isolated W adatom on 1 ML pseudomorphic Ta/W(110) by r2SCAN+rVV10 (remark: this method missed its lab check on metal adatoms; the added element's arrangement is assumed) -> adsorption energy referenced to the isolated gas-phase atom (negative if bound) -5.810 eV
a single H adatom on Ag(111) by r2SCAN+rVV10 (remark: not checked against measurements) -> adsorption energy referenced to the isolated gas-phase atom (negative if bound) -2.181 eV
lone Ru adatom on the Pd-alloyed Cu(100) surface, with Pd in 25% of top-layer sites by RPBE (remark: the same calculation in r2SCAN+rVV10 missed its lab check on metal adatoms; the added element's arrangement is assumed) -> adsorption energy referenced to the isolated gas-phase atom (negative if bound) -3.091 eV
a single Co adatom on Si(111), with one F on each top Si atom by HSE06+D3(BJ)//r2SCAN+rVV10 (remark: the same calculation in r2SCAN+rVV10 missed its lab check on metal adatoms; the adatom is metastable, as it's lower once it enters or rearranges the surface; it lies within the top layers, so is no ordinary adatom; an idealized termination) -> adsorption energy referenced to the isolated gas-phase atom (negative if bound) -1.990 eV
lone Cu adatom on the Zr-alloyed Mo(110) surface, with Zr in 25% of top-layer sites by DFT (PBEsol) (remark: the same calculation in r2SCAN+rVV10 missed its lab check on metal adatoms; the added element's arrangement is assumed) -> adsorption energy referenced to the isolated gas-phase atom (negative if bound) -3.891 eV
isolated Ir adatom on Ta(110) under 3% biaxial tensile strain by RPBE (remark: the same calculation in r2SCAN+rVV10 missed its lab check on metal adatoms) -> adsorption energy referenced to the isolated gas-phase atom (negative if bound) -7.609 eV
single Ru adatom on Ru(0001) with 25% of the surface-layer atoms replaced by Al by DFT (PBEsol) (remark: the same calculation in r2SCAN+rVV10 missed its lab check on metal adatoms; functionals disagree on its spin; the added element's arrangement is assumed) -> adsorption energy referenced to the isolated gas-phase atom (negative if bound) -6.233 eV
single Ru adatom on fcc Co(100) by RPBE (remark: the same calculation in r2SCAN+rVV10 missed its lab check on metal adatoms) -> adsorption energy referenced to the isolated gas-phase atom (negative if bound) -4.660 eV
isolated copper adatom on TiN(111) with NH groups filling all nitrogen sites of the next growth layer by rev-vdW-DF2 (remark: the same calculation in r2SCAN+rVV10 missed its lab check on metal adatoms; an idealized termination) -> adsorption energy referenced to the isolated gas-phase atom (negative if bound) -1.785 eV
single C atom on pristine α-Al2O3(0001) by DFT (PBEsol) (remark: not checked against measurements) -> adsorption energy referenced to the isolated gas-phase atom (negative if bound) -2.686 eV
individual H atom on the (111) surface of Ir by r2SCAN+rVV10 (remark: not checked against measurements) -> adsorption energy referenced to the isolated gas-phase atom (negative if bound) -2.837 eV
Ir adatom on Ir(1 ML)/Rh(111), pseudomorphic by r2SCAN+rVV10 (remark: this method missed its lab check on metal adatoms; the program warned about an electronic state; the slab's magnetism may be an artefact; the added element's arrangement is assumed) -> adsorption energy referenced to the isolated gas-phase atom (negative if bound) -5.436 eV